wurtzite MgTe [P63mc, no. 186] | EV93 | calculated widest gap near the Fermi level 3.112 eV | calculated gap between filled and empty levels 3.112 eV [experiment: band gap = 3.49 eV (β, wurtzite, direct)]
SnGeSi6 [Amm2, no. 38] | DFT-LDA | calculated gap between filled and empty levels 0.063 eV
La2MoO6 [I41/acd, no. 142], Co on the Mo site, 1 in 4 | PBEsol+DMFT | largest lasting moment of a d shell in the paramagnet 0.041 μB | largest instantaneous moment of a d shell 1.407 μB
La3Ir, (100)-oriented film, about 11 Å thick, with Pr for the outermost La | DFT (PBEsol) | magnetic moment 0.24 μB/atom
Ca3Au2Zn9 [C2/m, no. 12], neutral native Au interstitial, 28-atom cell, from the pure elements | r2SCAN meta-GGA | formation energy 0.40 eV
(10-10) RhCu5 surface [R32, no. 155], 7.6 Å film | r2SCAN meta-GGA | mean distance to the nearest neighbour 2.465 Å | distance between the film's outermost nuclei 6.431 Å | shortest distance between two atoms 2.426 Å
(11-20) C40 TaSi2 surface, 3.2 Å film | r2SCAN meta-GGA (remark: doubtful) | density of states within about 0.2 eV of the Fermi level 0.446 states/eV per atom
LaAu4 [I4/mmm, no. 139] | vdW-DF | density of states within about 0.4 eV of the Fermi level 0.344 states/eV per atom
BaSr2Nb2O8 [R3m, no. 160] | HSEsol | calculated band gap 5.78 eV
HfFe4Ge2 [P42/mnm], (100) surface, 10.4 Å film | r²SCAN+rVV10 | work function 4.45 eV
luzonite Cu3AsS4, O on the S site, 1 in 16 | r2SCAN meta-GGA | substitution energy -0.58 eV
ScAuGa [P-62m, no. 189] | r²SCAN+SOC | density of states within about 0.4 eV of the Fermi level 0.288 states/eV per atom